First-principles data

At the PW6B95-D3(BJ)//ωB97X-D3(BJ) level, the gas-phase reaction MoH2Cp2 + SiF(OSiH3)3 → MoHCp2F + SiH(OSiH3)3 (second reactant: a molecular model of a fluoride; surface modeled: silica) (remark: not checked against measurements) shows an activation enthalpy ΔH‡ at 298 K for the singlet pathway from isolated reactants of 163.1 kJ/mol. At the r²SCAN-D4//PBE0-D3(BJ) level, the gas-phase reaction NiCl2 + SiH4 → NiHCl + SiH3Cl (remark: not checked against measurements; the saddle lies below the separated products; oxidative addition wasn't searched) shows a single-step enthalpy barrier at 298 K from separated reactants of 45.3 kJ/mol. According to ωB97M(2)//PBE0-D3(BJ), the gas-phase reaction Bi(OEt)3 + H2O → Bi(OH)(OEt)2 + EtOH (remark: not checked against measurements; the barrier from the reactants' complex may be much higher) has a single-step enthalpy barrier at 298 K from separated reactants of 17.3 kJ/mol. At the PBE0-D3(BJ) level, the gas-phase reaction Ti(C5Me5)(OiPr)3 → Ti(C5Me5)H(OiPr)2 + Me2CO (remark: not checked against measurements) shows a H_TS − H_reactants at 298 K, single step of 210.7 kJ/mol and a S_TS − S_reactants at 298 K and 1 bar, single step of -15 J/(mol K). According to ωB97M-V//PBE0-D3(BJ), the gas-phase reaction V(OMe)4 + NH3 → V(NH2)(OMe)3 + MeOH (remark: not checked against measurements; the barrier from the reactants' complex may be much higher) has a single-step enthalpy barrier at 298 K from separated reactants of 53.2 kJ/mol, a Gibbs free energy of activation at 298 K and 1 bar (one step, relative to separated reactants) of 102 kJ/mol, a Gibbs free energy of activation at 500 K and 1 bar (one step, relative to separated reactants) of 133 kJ/mol and a Gibbs free energy of activation at 700 K and 1 bar (one step, relative to separated reactants) of 162 kJ/mol. At the ωB97M-V//PBE0-D3(BJ) level, the gas-phase reaction W(NtBu)2(NMe2)2 + SiH4 → W(NtBu)2H(NMe2) + SiH3(NMe2) (remark: not checked against measurements; a lower saddle may have been missed) shows a single-step enthalpy barrier at 298 K from separated reactants of 51.0 kJ/mol, a Gibbs free energy of activation at 298 K and 1 bar (one step, relative to separated reactants) of 105 kJ/mol, a Gibbs free energy of activation at 500 K and 1 bar (one step, relative to separated reactants) of 141 kJ/mol and a Gibbs free energy of activation at 700 K and 1 bar (one step, relative to separated reactants) of 177 kJ/mol. At the PBE0-D3(BJ) level, the gas-phase reaction GeH3(OiPr) → GeH4 + Me2CO (remark: not checked against measurements) shows a H_TS − H_reactants at 298 K, single step of 244.7 kJ/mol and a S_TS − S_reactants at 298 K and 1 bar, single step of -13 J/(mol K). At the ωB97M-V//PBE0-D3(BJ) level, the gas-phase reaction Ta(OEt)5 + H2S → Ta(OEt)4(SH) + EtOH (remark: not checked against measurements; the saddle lies below the separated products; the barrier from the reactants' complex may be much higher) shows a single-step enthalpy barrier at 298 K from separated reactants of 13.5 kJ/mol, a Gibbs free energy of activation at 298 K and 1 bar (one step, relative to separated reactants) of 63 kJ/mol, a Gibbs free energy of activation at 500 K and 1 bar (one step, relative to separated reactants) of 97 kJ/mol and a Gibbs free energy of activation at 700 K and 1 bar (one step, relative to separated reactants) of 130 kJ/mol. At the PW6B95-D3(BJ)//ωB97X-D3(BJ) level, the gas-phase abstraction Ir(EtCp)(cod) + H → Ir(cyclo[C(CHCH3)CHCHCHCH])(cod) + H2 (cod: 1,5-cyclooctadiene) (remark: the same calculation in ωB97M-V missed its lab check on activation energies) shows a H(TS) − H(separated reactants) at 298 K on the doublet (S = 1/2) surface of 6.6 kJ/mol. At the ωB97M(2)//PBE0-D3(BJ) level, the gas-phase reaction MgMe2 + NH3 → MgMe(NH2) + CH4 (remark: not checked against measurements; the barrier from the reactants' complex may be much higher) shows a single-step enthalpy barrier at 298 K from separated reactants of 19.1 kJ/mol. At the CCSD(T)//ωB97X-D3(BJ) level, the gas-phase formation of SiCl(CH3)3 and SiH3Cl from SiH(CH3)3 and SiH2Cl2 via ligand exchange (remark: not checked against measurements) shows an activation enthalpy ΔH‡ at 298 K for the singlet pathway from isolated reactants of 154.5 kJ/mol. At the RPBE//PBE0-D3(BJ) level, the gas-phase reaction Rh(CH2CHCH2)3 → Rh(CH2CHCH2) + CH2CHCH2CH2CHCH2 (remark: the same calculation in ωB97M-V missed its lab check on main-group barriers; the saddle lies below the separated products) shows a transition-state enthalpy relative to reactants at 298 K, one step of 108.1 kJ/mol.